Computed values

With r²SCAN+rVV10, we obtain for an M-phase (P21/c) Hf$_{0.5}$Zr$_{0.5}$O$_2$ (011) film with 12 layers of metal ions and vacuum on both sides (layered order with Hf and Zr each on every other plane, no surface passivation) (remark: not checked against measurements; the k-mesh can miss a band edge) an average bulk-based EA of the two surfaces of 2.05 eV. With r²SCAN+rVV10, we obtain for a free-standing (001) film of 6 cation layers cut from polar orthorhombic (Pca21) HfO2 (polar axis c, 1×2 cell, with 1 × (OH⁻ added on the positive face and H⁺ added on the negative face) per 52 Å² cell) (remark: not checked against measurements; sensitive to the arrangement of H; the k-mesh can miss a band edge) a bulk-based EA of the positively polarized surface of 3.16 eV and an electron affinity χ of the negatively poled surface, referenced to the bulk conduction band minimum of 2.41 eV. Calculations on a free-standing (-111) film of 5 cation layers cut from monoclinic (P21/c) ZrO2 (with 1 NH3 taken up on each face per 44 Å² cell) with one-shot HSE06 on r²SCAN+rVV10 orbitals and geometries (remark: not checked against measurements; sensitive to the arrangement of H; the k-mesh can miss a band edge) yield an average bulk-based EA of the two surfaces of 1.10 eV.